First-principles data

* cesium dichloroiodide(11$\bar{2}$0) surface in R$\bar{3}$m, no. 166, 12.0-Å-thick slab: HSE06@PBE calculated energy band gap 3.3 eV
* ordered Sc$_{0.25}$In$_{0.25}$Ga$_{0.5}$N in P1, no. 1: PET-MAD-S 1.6 (machine-learned potential) formation enthalpy -0.8 eV atom⁻¹
* ordered CuIn$_{0.5}$Ga$_{0.5}$O$_{2}$ in P$\bar{3}$m1, no. 164, Sn-for-Ga substitution, sublattice concentration 1/4: MACE-MPA-0 (machine-learned potential) substitution energy 0.7 eV
* Nb2CN in P-6m2, B substituting for C, 1 in 12: LDA substitution energy 1.4 eV
* Co$_{3}$Ni$_{3}$P$_{4}$ in Pmm2, no. 25, neutral P vacancy (next to 4 Co and 3 Ni), simulation box of 30 atoms: PBE (remark: doubtful: the average over energy may be far from the value at the Fermi level itself, and can even change the other way) mean density of states in a window of roughly ±0.4 eV centred on E$_{F}$ 0.430 states/eV per atom
* YSc$_{4}$N$_{5}$ in C2/m, no. 12, S-for-N substitution (next to 6 Sc), sublattice concentration 1/15: WC calculated occupied-unoccupied gap 0.000 eV
* BN in F-43m, (110) surface, 16.7 Å film: PET-OMat-S (machine-learned potential) specific surface energy 2.8 J m-2
* Zn$_{3}$SSe$_{2}$ in P3m1, no. 156: r2SCAN lattice parameter along the a axis 3.942 Å, c-axis lattice parameter 9.652 Å
* LiFe6Ge4 in R-3m, (0001) surface, 6.4 Å film: PBEsol work function φ 4.9 eV
* Ga6Al12P3Si2As13 in P31m, middle pair: PBE (remark: doubtful: the moment doesn't fit the electron count, so bands are partly filled on this k-mesh) net spin magnetisation per cell 0.776 Bohr magnetons, largest on-site spin moment 0.043 Bohr magnetons
* eta-AuSn$_{4}$(001) surface in Ccce, no. 68, 6.5-Å-thick slab: r2SCAN (remark: doubtful) mean density of states in a window of roughly ±0.2 eV centred on E$_{F}$ 0.542 states/eV per atom
* ordered Ta$_{0.5}$Nb$_{0.5}$Mo$_{2}$P$_{3}$ in Cm, no. 8, Sb-for-P substitution (site 2 of 3), sublattice concentration 1/12: PBEsol substitution energy 2.6 eV
* InGa2PSb2 in Imm2, (010) surface, 4.3 Å film: PBEsol CBM depth below vacuum 4.3 eV
* strontium fluoride, (111) thin film, about 10 Å thick, with hydrogen in place of the outermost fluorine: revPBE+D3(BJ) calculated energy band gap 4.8 eV
* SnSiO4 in Cmmm, neutral O vacancy (next to 1 Si and 2 Sn), under +1.5% of biaxial strain in the (001) plane ({001} on the underlying tetragonal axes), 24-atom cell, from the pure elements: SevenNet-0+D3(BJ) (machine-learned potential) formation energy E$_{f}$ 4.4 eV
* ordered Cs$_{0.75}$Rb$_{0.25}$Br$_{0.5}$I$_{0.5}$ in I4mm, no. 107: PET-OMat-S (machine-learned potential) volume 45 Å³ per atom
* MgCd$_{2}$Te$_{3}$ in Cm, no. 8: PBEsol (remark: doubtful: it relaxed to a cell whose proportions differ from the given one's by over 8%) calculated energy band gap 1.2 eV
* TaNb2WO8 in Cmm2, (010) surface, 3.5 Å film: PBE work function φ 4.9 eV
* HfZr$_{2}$N$_{3}$ in P$\bar{3}$m1, no. 164: PBE volume 12 Å³ per atom
* BAl$_{3}$P$_{2}$As$_{2}$ in P3m1, no. 156, neutral Al on the As site (next to 1 Al and 3 B), simulation box of 32 atoms: r2SCAN (remark: doubtful: the moment doesn't fit the electron count, so bands are partly filled on this k-mesh) net spin magnetisation per cell 1.669 Bohr magnetons, largest on-site spin moment 0.100 Bohr magnetons
* AuNiPdSn(11$\bar{2}$0) surface in P3m1, no. 156, 8.0-Å-thick slab: PBEsol calculated energy band gap 0.0 eV
* C15 HfZn2 in Fd-3m, Mo substituting for Hf, 1 in 8: r2SCAN lattice parameter along the a axis 7.229 Å, average distance from the impurity site to the 16 nearest atoms 2.986 Å, volumetric strain based on volume per atom -1.901 %
* CdZnTe2 in P3m1, (11-20) surface, 6.8 Å film: PBE specific surface energy 0.2 J m-2
* ordered Sc$_{0.4}$In$_{0.4}$Ga$_{0.2}$N in Cm, no. 8: r2SCAN lattice parameter along the a axis 10.50 Å, lattice parameter b 3.200 Å, c-axis lattice parameter 7.826 Å